Task: estimate the HSE06 result for O vacancy with added F near the amorphous HfO2/amorphous InGaZn4O7 interface (in the amorphous InGaZn4O7, 1.8 Å away from interface 1) (remark: one site in one model; a lower structure may be missing; not checked against measurements).
Answer: fluorine binding energy (positive when bound, relative to the free atom) for E_F at the top of the valence band of amorphous InGaZn4O7 1.88 eV, detachment energy of fluorine as a free atom when the Fermi level lies at midgap of amorphous InGaZn4O7 3.12 eV and detachment energy of fluorine as a free atom when the Fermi level lies at the conduction band edge of amorphous InGaZn4O7 4.35 eV

Q: What does ωB97X-D3(BJ) give for gaseous CoFCl (name: chlorofluorocobalt)?
A: The Hirshfeld atomic charge of Co is 0.59 e, the Hirshfeld atomic charge of F is -0.32 e, the Hirshfeld atomic charge of Cl is -0.27 e, the unpaired spin population on cobalt from Hirshfeld analysis is 2.78, the unpaired spin population on fluorine from Hirshfeld analysis is 0.12 and the unpaired spin population on chlorine from Hirshfeld analysis is 0.10.

Task: estimate the ωB97M-V/SMD//B3LYP-D4 result for Si-N bond breaking by H2O (H3PO4-assisted, aqueous, Si3N4 cluster model SiF3-N(SiH3)2) (with 3 extra explicit water molecules and 1 M etchant, via an associative route) (remark: this method missed its lab check).
Answer: G(reactant complex) − G(separated reactants) at 25 °C 22.2 kJ mol⁻¹, ΔG‡(TS1) vs. separated reactants (Si–O formation, 25 °C) 38.1 kJ mol⁻¹, relative free energy ΔG of the adduct IM1 at 25 °C (separated reactants taken as zero) 17.7 kJ mol⁻¹, Gibbs free energy change from the separated reactants to the second intermediate, an adduct, at 25 °C 32.6 kJ mol⁻¹, ΔG(TS3, H transfer) vs. separated reactants at 25 °C 40.0 kJ mol⁻¹ and Gibbs free energy change for forming the third intermediate (adduct) from the isolated reactants at 25 °C 10.6 kJ mol⁻¹

Q: What does HSE06 ΔSCF on r2SCAN geometries give for the (V_Hf–H_i) defect complex in HfZrO4 (Pc) (polar orthorhombic phase, Hf and Zr in alternate (001) planes, charge -1, atom: Hf with 6 O at 2.00 to 2.24 Å, 3.8 Å from the defect) (remark: such values missed their lab check, which had only other elements; the frozen core may make Hf's shifts 10 to 20% too large)?
A: The Hf 4f BE shift vs. pristine crystal is 0.00 eV.

Task: estimate the HSE06 result for O vacancy in the vicinity of the a-InGaZn4O7/a-Al2O3 interface (interface 2, depth 0.2 Å into a-InGaZn4O7, CN(Al) = 1, CN(In) = 1, CN(Zn) = 1) (remark: one site in one model).
Answer: net spin moment, q = +1 1 Bohr magnetons, shortest interatomic distance across the vacant site, Zn-In, for charge state q = +1 3.50 angstrom and max. Hirshfeld spin per atom (In, q = +1) 0.28 Bohr magnetons

Task: estimate the ωB97M-V//PBE0-D3(BJ) result for the gas-phase reaction Si(SiH3)(NMe2)3 → Si(SiH3)(NMe2)2 + NMe2 (remark: not checked against measurements).
Answer: ΔH_diss(298 K) of the bond 392.4 kJ mol⁻¹, reaction free energy at 298 K and 1 bar 332 kJ mol⁻¹, reaction free energy at 500 K and 1 bar 291 kJ mol⁻¹ and reaction free energy at 700 K and 1 bar 250 kJ mol⁻¹

Q: What does transition-state theory on rev-vdW-DF2//r2SCAN+rVV10 give for the reaction Hf(NEtMe)4 → C12H31HfN4* + H* (by C-H scission, with further changes of bonds; Hf(NEtMe)4 = tetrakis(ethylmethylamido)hafnium) on clean (001) surface of C54-TiSi2 (surface cell area 1.57 nm², p = 10 Pa) (remark: this method missed its lab check on sticking probabilities; other bonds change too; the slab has a lower form)?
A: The log10(k_−1/s⁻¹) for the reverse step at 250 °C is 9.9 and the log10 of the reactive sticking probability at 250 °C is 0.0.

Task: estimate the scalar-relativistic r2SCAN result for a homonuclear pair of neutral chlorine atoms in isolation (lowest state found, E_int/V_nn, with V_nn the nuclear repulsion energy) (remark: not checked against measurements).
Answer: screening function at an interatomic distance of 0.45 Å 0.102, screening function at an interatomic distance of 0.5 Å 0.0846, screening function at an interatomic distance of 0.6 Å 0.0616, screening function at an interatomic distance of 0.7 Å 0.0469, screening function at an interatomic distance of 0.8 Å 0.0361 and screening function at an interatomic distance of 0.9 Å 0.0266